Computed values

At the SevenNet-l3i5 (machine-learned potential) level, ordered Nb3Se0.25S0.75 (Fm-3) (remark: doubtful: the cell and its end members may not have kept one structure) shows an energy of mixing from Nb3S and Nb3Se in the Pm-3n structure of -0.278 meV/atom.